DFT results

Calculations on the neutral point defect V$_{La}$ in La$_{6}$SnO$_{12}$ in R$\bar{3}$ (pure-element reservoirs, 38-atom supercell) with r²SCAN yield a ΔE$_{f}$ of 15.01 eV.